the reaction N2* → 2 N* on Mo(110) precovered with 5.3 CN per nm², 1.12 nm² cell; RPBE//rev-vdW-DF2 (remark: the layer rearranges into a higher form than its reference, and a lower one may exist; any barrier to entering the layer is left out); E$_a$,app (from the gas-phase reactant): 0.96 eV